Simulation summary

Cu3Rh2 (R-3m) by DFT (PBEsol) => density of states within about 0.2 eV of the Fermi level 1.277 states/eV per atom, spin polarisation near the Fermi level -29.73 %, shear modulus (Hill average) 72.16 GPa, Young's modulus (Hill average) 191.2 GPa, elastic constant C11 294.6 GPa, elastic constant C12 135.6 GPa
NbO5V (P4/nmm) by BEEF-vdW => volume 15.1 Å³ per atom
AgAsIn2Se2 (I-4m2) by HSE06 hybrid DFT => volume 28.3 Å³ per atom
Cd2Mg5Te7 (R3m) by optB86b-vdW => calculated smallest direct gap 1.593 eV